Computed values

Q: What does PBE give for Ba1 O4 Rh1 Sr1 (space group I4mm) (+2.4% (001) biaxial strain) (remark: doubtful)?
A: The magnetic moment per atom is 0.13 Bohr magnetons per atom.

Q: What does PBE give for Nb1 Si8 Ti2 Zr1 (space group Pm) (-1% uniaxial deformation along [100])?
A: The electronic density of states near the Fermi level (within about 0.4 eV) is 0.357 states/eV per atom, the E_strain is 0.910 meV/atom and the uniaxial stress (+ tensile, − compressive) is -1.983 GPa.

Q: What does GFN1-xTB (tight binding) give for C1 N1 Ti2 (space group R3̄m) (+1.6% uniaxial deformation along [0001])?
A: The E_strain is 2.558 meV/atom and the uniaxial stress (+ tensile, − compressive) is 5.052 GPa.

Task: estimate the GFN1-xTB (tight binding) result for ordered Si₀.₅Ge₀.₅ (space group Cm) (+1.6% (001) biaxial strain).
Answer: cell volume per atom 23.7 Å³/atom